## MgAl2HfO6 (space group R3)
HSE06 results
theoretical E_g: 7.0 eV